Crystal	Symmetry	Method	Theoretical band gap Eg [eV]
ScFClI	R3m	HISS	2.87